First-principles data

free-standing (011) slab of polar orthorhombic (Pca21) Hf₀.₅Zr₀.₅O₂ with 8 cation layers, [001] polar axis, Hf and Zr on alternating atomic planes, adsorption of 4 H₂O per face plus transfer of 1 H⁺ from the positive to the negative face in each 37 Å² cell; one-shot HSE06 on r²SCAN+rVV10 orbitals and geometries (remark: not checked against measurements; some molecules are loosely bound and turn easily; sensitive to the arrangement of H; the k-mesh can miss a band edge); E_vac − E_CBM at the positive polar face: 1.44 eV; EA (negative polar face): 1.25 eV